Simulation summary

Within PBEsol, GeSi5N8 in Pm is found to have a minimum first-shell coordination distance d_min of N of 1.724 Å and a largest N–ligand distance in the first coordination shell of 1.844 Å.

GeSi2N4 in Pm was studied in PBE, where its minimum first-shell coordination distance d_min of N equals 1.728 Å and its largest N–ligand distance in the first coordination shell equals 1.865 Å.

Within PBE, In₂GaAlN₄ in Pm, #6 is found to have a minimum first-shell coordination distance d_min of N of 1.901 Å and a largest N–ligand distance in the first coordination shell of 2.204 Å.

Within PBE, Y₆ScInN₈ in P2/m, #10 is found to have a minimum first-shell coordination distance d_min of N of 2.339 Å and a largest N–ligand distance in the first coordination shell of 2.457 Å.

Zr₅C₂N₃ in C2/m, #12 was studied in PBE, where its minimum first-shell coordination distance d_min of N equals 2.307 Å and its largest N–ligand distance in the first coordination shell equals 2.353 Å.

Within r2SCAN, NbMo₃N₄ in P2/m, #10 is found to have a minimum first-shell coordination distance d_min of N of 2.173 Å and a largest N–ligand distance in the first coordination shell of 2.202 Å.

Hf₂Zr₅N₇ in C2/m, #12 was studied in PBEsol, where its minimum first-shell coordination distance d_min of N equals 2.229 Å and its largest N–ligand distance in the first coordination shell equals 2.301 Å.

Within PBE, Sc₅InN₆ in C2/m, #12 is found to have a minimum first-shell coordination distance d_min of N of 2.217 Å and a largest N–ligand distance in the first coordination shell of 2.345 Å.

Within PBEsol, MgGeN₂ in P3m1, #156 ((0001) in-plane biaxial strain of +1%) (remark: doubtful) is found to have a minimum first-shell coordination distance d_min of N of 1.761 Å.

Ta5WN3 in Cm was studied in r2SCAN, where its minimum first-shell coordination distance d_min of N equals 2.081 Å and its largest N–ligand distance in the first coordination shell equals 2.186 Å.

GaAlNP in Pm, #6 was studied in PBEsol, where its minimum first-shell coordination distance d_min of N equals 1.884 Å and its largest N–ligand distance in the first coordination shell equals 2.169 Å.

Within r2SCAN, Ti₂V₂CN in C2/m, #12 is found to have a minimum first-shell coordination distance d_min of N of 1.993 Å and a largest N–ligand distance in the first coordination shell of 2.069 Å.